First-principles data

Q: What does r2SCAN give for SrIn4Ga3 (P4/mmm)?
A: The ε2 at 3 eV excluding the intraband (Drude) term is 18 and the ε2 at 5 eV excluding the intraband (Drude) term is 3.2.

Task: estimate the r2SCAN result for HfVGa (I4/mmm).
Answer: electronic density of states at the Fermi level N(EF) 0.42 per eV per atom

Task: estimate the r2SCAN result for Na2P2S6 (P21/m).
Answer: me* (DOS) 4.3 mₑ, effective density of states in the conduction band at 300 K 2.2e+20 cm⁻³, energy separation between the two lowest conduction bands 0.13 eV, hole effective mass mh* 2.9 mₑ, m*_DOS,h 6.4 mₑ and VB effective density of states at 300 K 4e+20 cm⁻³

Task: estimate the r2SCAN+rVV10 result for lithium chlorosulfate (LiSO3Cl) (C2/m).
Answer: me* (⊥ ab) 0.77 mₑ, effective mass of electrons along the crystallographic b axis 2.8 mₑ and effective electron mass in the a direction 3.0 mₑ

Q: What does r2SCAN+rVV10 give for FrNaCl2 (P4/nmm)?
A: The Na–Cl nearest-neighbor distance is 2.62 angstrom and the Fr–Cl nearest-neighbor distance is 3.45 angstrom.

Task: estimate the r2SCAN result for K2NbTe3O12 (R-3m).
Answer: enthalpy of formation -1.63 eV atom⁻¹

Task: estimate the r2SCAN result for MgPt2RhO6 (Cmmm).
Answer: magnitude of the Rh spin magnetic moment with spin-orbit coupling 0.34 μ_B and net spin magnetisation including spin-orbit coupling 0.55 μB per formula unit

Q: What does r2SCAN+rVV10 give for C3H7N3O4S (P2_1/c)?
A: The S-site Vzz is 6.81 ×10²¹ V/m², the asymmetry parameter of the electric field gradient at S is 0.03, the S quadrupolar coupling constant CQ (absolute value) is 11.4 MHz and the highest-frequency S NQR line is 5.71 MHz.

Q: What does r2SCAN give for TiNb3In (C2/m)?
A: The ε2 at 0.5 eV excluding the intraband (Drude) term is 90, the ε2 at 0.75 eV excluding the intraband (Drude) term is 65, the ε2 at 1 eV excluding the intraband (Drude) term is 47, the ε2 at 1.25 eV excluding the intraband (Drude) term is 39, the ε2 at 1.5 eV excluding the intraband (Drude) term is 35 and the ε2 at 2 eV excluding the intraband (Drude) term is 27.

Q: What does r2SCAN+rVV10 give for In2AsP (P-4m2)?
A: The bulk modulus is 65 GPa.

Task: estimate the r2SCAN result for BaZnGa (Imm2).
Answer: ħω_p 2.55 eV, r.m.s. Fermi speed 3.93 ×10⁵ m/s, λ × ρ0 35.2 ×10⁻¹⁶ Ω m², smallest intraband plasma frequency 2.27 eV, max. plasma freq. 2.75 eV and figure of merit ρλ along the optimal transport axis 29.7 ×10⁻¹⁶ Ω m²

Task: estimate the r2SCAN+U result for PbNi6Mn2Te3O18 (P63/m).
Answer: per-atom electron population of the occupied Pb(6s) states 1.9, centroid of the occupied Pb 6s PDOS (E_VBM = 0) -6.08 eV, per-atom electron population of the occupied Pb(6p) states 0.8, centroid of the occupied Pb 6p PDOS (E_VBM = 0) -3.75 eV, per-atom electron population of the occupied Ni(3d) states 8.2 and centroid of the occupied Ni 3d PDOS (E_VBM = 0) -2.76 eV

Q: What does r2SCAN give for Sc4BSe3 (Cmmm) (remark: metallic, and in good metals electrons carry most of the heat)?
A: The electronic contribution to the thermal conductivity at 300 K (Wiedemann–Franz law) is 28 W/m-K, the B/G is 1.45, the longitudinal sound velocity is 6.14 km/s, the transverse sound velocity is 3.68 km/s, the mean sound velocity vm is 4.07 km/s, the θD is 453 K and the minimum lattice contribution to the thermal conductivity is 1.0 W/m-K.

Task: estimate the r2SCAN result for ReGaSi (P4/nmm).
Answer: modulus of rigidity 171 GPa, E 408 GPa, lateral contraction ratio ν 0.19, density 11.6 g/cm³, bulk modulus (K) 221 GPa and universal anisotropy 0.07

Task: estimate the r2SCAN result for Hf4InN (P2/m).
Answer: ρλ figure of merit along the worst transport axis 43.9 ×10⁻¹⁶ Ω m²

Q: What does r2SCAN give for CeCu6O8I (Fm-3m)?
A: The net magnetization is 0.058 T and the DOS spin polarization at EF is 97 %.

Task: estimate the r2SCAN result for zinc fluoroberyllate (ZnBeF4) (I-4).
Answer: electron mass m* in the basal (ab) plane 0.74 mₑ and electron effective mass along c 0.71 mₑ

Task: estimate the r2SCAN result for Ta4Al5 (I4/mmm).
Answer: stiffness matrix element C11 290 GPa, stiffness matrix element C12 62.8 GPa, stiffness matrix element C13 117 GPa, stiffness matrix element C33 260 GPa, stiffness matrix element C44 93.6 GPa and stiffness matrix element C66 80.9 GPa

Task: estimate the r2SCAN with spin–orbit coupling result for Sr3MoO6 (R-3).
Answer: valence-band spin splitting 0.00 meV, VB spin-splitting coefficient α 0.00 eV Å, CB spin splitting 0.00 meV and CB spin-splitting coefficient α 0.00 eV Å

Q: What does r2SCAN+rVV10 give for Cs2Ge2S5 (C2/c)?
A: The stiffness matrix element C46 is 0.9 GPa.

Q: What does r2SCAN shifted to the HSE06 gap with spin–orbit coupling give for K3Bi2ScSe6 (C2/m)?
A: The zero-frequency electronic refractive index is 2.92, the clamped-ion dielectric permittivity ε(∞) is 8.52, the real part of the complex refractive index at 589 nm is 4.40, the Δn(λ → ∞) is 0.439, the optical birefringence at 589 nm is 1.673 and the direct absorption onset at α = 1 μm⁻¹ is 1.98 eV.

Q: What does r2SCAN+rVV10 shifted to the HSE06 gap give for FrAgPuS3 (Cmcm)?
A: The n (E ∥ a, λ = 589 nm) is 3.03, the RI at 589 nm (along b) is 2.36 and the refractive index along the c axis at 589 nm is 3.99.

Q: What does r2SCAN give for La2Ni3IrSi4 (P-4m2) (remark: metallic, and in good metals electrons carry most of the heat)?
A: The B/G is 1.82, the longitudinal sound velocity is 5.54 km/s, the transverse sound velocity is 3.12 km/s, the mean sound velocity vm is 3.47 km/s, the θD is 407 K and the minimum lattice contribution to the thermal conductivity is 1.0 W/m-K.

Q: What does r2SCAN give for Li2TlGaO4 (I-42m)?
A: The valence-band separation Ev1 − Ev2 is 0.05 eV.

Q: What does r2SCAN give for YbOsO3 (Cmcm)?
A: The electronic density of states at the Fermi level N(EF) is 1.01 per eV per atom.

Q: What does r2SCAN give for ThIrSi3 (I4mm)?
A: The Th-site Vzz is 6.13 ×10²¹ V/m², the asymmetry parameter of the electric field gradient at Th is 0.00, the Th quadrupolar coupling constant CQ (absolute value) is 461 MHz and the highest-frequency Th NQR line is 138 MHz.

Task: estimate the HSE06 result for copper antimony disulphide (CuSbS2) (P-1).
Answer: theoretical band-gap energy 1.20 eV
Experimentally, CuSbS2 (Pnma) has a band gap of 1.5 eV.

Q: What does HSE06 give for Na3Ca2TcO6 (C2/m)?
A: The theoretical lowest direct bandgap is 1.75 eV.

Task: estimate the r2SCAN+rVV10 result for CsLiYI5 (C2/c).
Answer: theoretical minimum vertical band gap in the presence of SOC 3.07 eV

Task: estimate the r2SCAN result for ZrMo3Fe8 (P3m1).
Answer: Zr 4d projected DOS at the Fermi level (states/eV per Zr atom) 0.49, Mo 4d projected DOS at the Fermi level (states/eV per Mo atom) 0.85 and Fe 3d projected DOS at the Fermi level (states/eV per Fe atom) 0.46

Q: What does r2SCAN give for C4H16Cl2N2O10 (P2_1/c)?
A: The band gap Eg neglecting spin-orbit coupling (r2SCAN) is 6.59 eV.

Task: estimate the r2SCAN result for Zr2RhPd5 (Pbam).
Answer: Zr–Rh nearest-neighbor distance 2.74 angstrom, Zr–Pd nearest-neighbor distance 2.79 angstrom and shortest Pd–Pd bond length 2.80 angstrom